Simulation summary

| compound | method | migration energy barrier [eV] |
|---|---|---|
| Si atom jump along Si(1+)–O–Si(4+) (across 28, θ(Si–O–Si) = 150°) in Si(110)/SiO2 interface model A | r²SCAN (VASP, relaxed, arrangements: 3, test path: True) | 2.40 |
| S hopping along Si²⁺-O-Si²⁺ at a Si(001)/SiO2 interface, model B (across 15: Si-O-Si 143°) | HSE06 | 0.8 |